Calculated properties

According to WC, a sheet of WTe2 (two layers, turned 180°, Te over W) has an IP of 4.71 eV.
At the GGA-PBEsol level, tetragonal Y2PtAuZn2 (P4mm, no. 99) (1/1 superlattice) shows a formation energy from the elements of -0.65 eV atom⁻¹.
According to GGA-PBEsol, trigonal HgPbMg2Se4 (P3m1, no. 156) (1/1 superlattice) has a volume of 29.6 Å³ per atom.
At the SevenNet-l3i5+D3(BJ) (machine-learned potential) level, a freestanding sheet of hafnium diselenide (bilayer, 180° twist, Se above subsurface Se) shows a bilayer E_bind per unit area of 0.384 J/m^2.
At the AM05 level, AgAuPdSn (Pmn21) shows a volume of 17.4 Å³ per atom.
At the MACE-MPA-0 (machine-learned potential) level, tetragonal TiHfCN (P4/mmm, no. 123) shows a formation energy from the elements of -1.38 eV atom⁻¹.
At the PBE+D3(BJ) level, monoclinic MoReS2TeSe (Pm, no. 6) (1/1 superlattice) shows an average distance from Se to its 3 nearest neighbors of 2.543 Å and an average distance from Te to its 3 nearest neighbors of 2.741 Å.
According to GGA-PBEsol, rhombohedral ordered MgS0.5Se0.5 (R3m, no. 160) has a formation energy from the elements of -1.30 eV atom⁻¹.